Within DFT (r2SCAN), monoclinic As2Ba8N4PSbZn4 (Cm, no. 8) is found to have an alloy formation enthalpy from the Pm parent compounds Ba4Zn2N2AsP and Ba4Zn2N2SbAs of -0.080 meV/atom.